Formula	System	Functional	Remark	Result
F-covered Si(111) with one adatom bound to each topmost Si	etch step (*Si)3SiF + MeOH(g) → (*Si)3Si(OCH3) + HF(g) (MeOH replacing F), A_cell = 1.15 nm²	rev-vdW-DF2//r²SCAN+rVV10	not checked against measurements	adsorption energy before reaction (negative if bound) -0.33 eV; reaction energy (from the separated reactants to the separated products) 0.05 eV; reaction energy (from the separated reactants to the adsorbed products, before desorption) -0.15 eV; desorption energy of the gaseous product 0.21 eV
β-Si3N4(0001) terminated with 6.0 NH2 and 6.0 NH groups per nm²	reaction N-SiH(NMe2)2* + NH3 → N-SiH(NH2)(NMe2)* + HNMe2 (co-reactant's ligand exchange; following N-H* + SiH(NMe2)3 → N-SiH(NMe2)2* + HNMe2; the grafted Si is bonded to one NH of the surface), in-plane supercell area 1.50 nm²	ωB97M-V//r²SCAN+rVV10 with a CCSD(T) cluster correction	not checked against measurements	adsorption energy before reaction (negative if bound) -0.38 eV; reaction energy (from the separated reactants to the separated products) 0.19 eV; reaction energy (from the separated reactants to the adsorbed products, before desorption) -0.17 eV; desorption energy of the gaseous product 0.36 eV
fivefold site of GaF3(01-12)	ligand transfer F* + SiCl2(CH3)2 → Cl* + SiFCl(CH3)2, which hands Cl to a top Ga atom (originally bonded to 5 F), 2.01 nm² slab cell	ωB97M-V//r²SCAN+rVV10	not checked against measurements	adsorption energy before reaction (negative if bound) -1.06 eV; reaction energy (from the separated reactants to the adsorbed products, before desorption) -1.64 eV
H/Ge(100)-(2×1) with H-Ge-Ge-H dimers	etch step (*Ge)2(*GeH)GeH + HCl(g) → (*Ge)(*GeH)GeHCl + *GeH (HCl breaking the Ge-Ge back bond), A_cell = 1.28 nm²	HSE06-D3(BJ)//r²SCAN+rVV10 with a ωB97M-V cluster correction	not checked against measurements	adsorption energy before reaction (negative if bound) -0.21 eV; reaction energy (from the separated reactants to the product) 0.14 eV
OH-terminated SiO2(101) (α-cristobalite, single silanols, 4.9 OH nm⁻²)	etch step (*O)HfF3 + HF(g) → *OH + HfF4(g) (HF breaking the last Hf-O back bond; once the site has reacted with 2 HF; Hf in place of the reacting Si atom; the site also has a dative bond to *OH), A_cell = 1.63 nm²	RPBE//r²SCAN+rVV10	not checked against measurements; the reference surface relaxed to a lower form	adsorption energy before reaction (negative if bound) -0.44 eV; reaction energy (from the separated reactants to the separated products) -0.18 eV; reaction energy (from the separated reactants to the separated products, at the best site found) -0.24 eV; reaction energy (from the separated reactants to the adsorbed products, before desorption) -0.33 eV; desorption energy of the gaseous product 0.14 eV
hydroxylated α-Al2O3(0001) with 15.3 bridging OH/nm²	reaction O-H* + Mo(NtBu)2(NMe2)2 → O-Mo(NtBu)2(NMe2)* + HNMe2 (first ligand exchange), in-plane supercell area 1.37 nm²	rev-vdW-DF2//r²SCAN+rVV10	not checked against measurements	adsorption energy before reaction (negative if bound) -0.86 eV
4H-SiC(0001) slab whose top-layer Si atoms are each capped with a single H	etch step (*C)SiH3 + H(g) → *C• + SiH4(g) (H• breaking the last Si-C back bond, from the Si side; once the site has reacted with 2 H2), A_cell = 0.98 nm²	HSE06-D3(BJ)//r²SCAN+rVV10	not checked against measurements; on the hexagonally stacked one of this polytype's two terraces	adsorption energy before reaction (negative if bound) -0.02 eV
clean (110) surface of W	reaction RuCp2 → Ru(C5H5)* + C5H5* (dissociative adsorption), in-plane supercell area 1.13 nm²	r²SCAN+rVV10	not checked against measurements	adsorption energy before reaction (negative if bound) -1.20 eV; reaction energy (from the separated reactants to the product) -5.02 eV
otherwise H-covered Si(001)-2×1	reaction GeCl4(g) → GeCl3* + Cl* (dissociative adsorption; GeCl3 goes to the Si atom and Cl to the Ge atom) at neighbouring atoms of two dimers in one row (bare Si and bare Ge), 2.36 nm² cell	r²SCAN+rVV10	not checked against measurements	adsorption energy before reaction (negative if bound) -0.38 eV; reaction energy (from the separated reactants to the product) -2.82 eV; reaction energy (from the separated reactants to the product, at the best site found) -3.17 eV
bare TiO2 anatase (101)	etch step *TiF + HF(g) → *TiF-F + H (on 1 O) (HF splitting its H-F bond; once the site has reacted with 1 HF), 1.16 nm² slab cell	r²SCAN+rVV10	not checked against measurements	adsorption energy before reaction (negative if bound) -0.84 eV; reaction energy (from the separated reactants to the product) 0.12 eV
hydroxylated monoclinic HfO2(-111) with 2.3 terminal and 2.3 bridging OH/nm²	reaction O-H* + Hf(MeCp)2Me(OMe) → O-Hf(MeCp)Me(OMe)* + MeCpH (first ligand exchange), in-plane supercell area 1.31 nm²	r²SCAN+rVV10	not checked against measurements	adsorption energy before reaction (negative if bound) -1.59 eV; reaction energy (from the separated reactants to the separated products) -1.73 eV; reaction energy (from the separated reactants to the separated products, at the best site found) -2.22 eV; reaction energy (from the separated reactants to the adsorbed products, before desorption) -2.26 eV; desorption energy of the gaseous product 0.54 eV
H-terminated GaP(001)-(2×2)	reaction CH3(g) + H* → CH4(g) (abstraction by a radical) at a surface P atom, one H atom per surface dimer, 1.18 nm² supercell	HSE06-D3(BJ)//r²SCAN+rVV10	not checked against measurements	adsorption energy before reaction (negative if bound) -0.16 eV; reaction energy (from the separated reactants to the separated products) -1.28 eV; reaction energy (from the separated reactants to the adsorbed products, before desorption) -1.48 eV; desorption energy of the gaseous product 0.20 eV
clean Si(001)-(2×1) with one Sn substituted at the closest like top-layer site that is not bonded to the reaction site	reaction Si2H6(g) → Si2H5* + H* (dissociative adsorption) at the two atoms of one dimer (bare Si and bare Si), in-plane supercell area 2.36 nm²	HSE06-D3(BJ)//r²SCAN+rVV10	not checked against measurements	adsorption energy before reaction (negative if bound) -0.83 eV; reaction energy (from the separated reactants to the product) -2.64 eV
clean GaN(000-1)-2×2 with Ga adatoms	reaction Ga(CH3)3(g) → Ga(CH3)2* + CH3* (dissociative adsorption; Ga(CH3)2 goes to the N rest atom and CH3 to the Ga adatom) at an adatom and the nearest rest atom (bare Ga and bare N), 1.05 nm² cell	HSE06-D3(BJ)//r²SCAN+rVV10	not checked against measurements	adsorption energy before reaction (negative if bound) -2.54 eV; reaction energy (from the separated reactants to the product) -3.80 eV
clean InP(110)	reaction Zn(CH3)2(g) → ZnCH3* + CH3* (dissociative adsorption; ZnCH3 goes to the P atom and CH3 to the In atom) at two top atoms that surface each other across a trough (bare In and bare P), 1.47 nm² cell	HSE06-D3(BJ)//r²SCAN+rVV10	not checked against measurements	adsorption energy before reaction (negative if bound) -1.05 eV; reaction energy (from the separated reactants to the product) -1.01 eV